Computed values

formula  symmetry  functional  remark  lowest optical phonon at the zone centre (negative if imaginary) [cm⁻¹]
tetragonal Nb5CrMn4  P4/mmm, tetragonal  PET-OMat-S (machine-learned potential)  -  56.47
trigonal Mg2Ag3In  P-3m1, trigonal  DFT-PBEsol  -  61.61
trigonal InGeTe3  P-31m, trigonal  PET-OMat-S+D3(BJ) (machine-learned potential)  -  23.48
hexagonal Sc2SbSe  P-6m2, hexagonal  PET-OMat-S (machine-learned potential)  -  126.4
ZrPd6Au2  C2/m  DFT-PBEsol  -  73.66
LiVF4  Cmmm  WC  -  90.29
Sr3CaZn2  P4mm  MACE-MPA-0 (machine-learned potential)  -  39.46
tetragonal Hf2MoRu  P4/mmm, tetragonal  PET-OMat-S (machine-learned potential)  -  86.88
MoRu4Al3  I4/mmm  MACE-MPA-0 (machine-learned potential)  -  138.8
tetragonal CaNiAgGe  P4/nmm, tetragonal  DFT-PBEsol  -  41.68
monoclinic MgLa2Y  C2/m, monoclinic  DFT-PBEsol  doubtful: it relaxed to a cell whose proportions differ from the given one's by over 8%  64.48
cubic MnFe2Ge  F-43m, cubic  DFT-PBEsol  -  221.8
AuSnSb2  I-42d  PET-MAD-S 1.6 (machine-learned potential)  -  33.31
tetragonal Ca5PdAu4  P4/mmm, tetragonal  DFT-PBEsol  -  32.74
cubic YFeF6  Fm-3m, cubic  PET-OMat-S (machine-learned potential)  -  37.72
TiRu3Al2  P-3m1  PET-OMat-S (machine-learned potential)  -  148.3
monoclinic Zr3S2Se3Te  Cm, monoclinic  rVV10  -  51.38
tetragonal FePt4  I4/m, tetragonal  MEAM (force field)  -  108.4
rhombohedral As3Se4  R-3m, rhombohedral  rVV10  -  -42.65
monoclinic Y4N2Te3  C2/m, monoclinic  DFT-PBEsol  -  47.44
SrIr2Si2  P4/nmm  DFT-PBEsol  -  70.31
monoclinic Pd2Au8Al  C2/m, monoclinic  EAM (force field)  -  54.89
monoclinic W4Mo3  C2/m, monoclinic  PET-OMAD-S (machine-learned potential)  -  95.93
hexagonal Ca2Au3Zn6  P-62m, hexagonal  PET-OMat-S (machine-learned potential)  -  50.44